Simulation summary

crystal	system	theory	remark	¹⁷O C_Q [MHz]	quadrupolar asymmetry
amorphous form of InGaZnO$_{4}$	O atom (bonded to 1 Ga and 2 Zn; 2.49 Å from the defect) at an O vacancy holding one H (charge +1; as H on metal; the missing O was bonded to 2 Ga and 2 Zn; nearest metals Zn at 1.7 Å, Ga at 1.7 Å, Ga at 2.3 Å, Zn at 2.6 Å and Zn at 3.6 Å)	DFT-r2SCAN	such values missed their lab check; a learned potential made the glass	4.27	0.77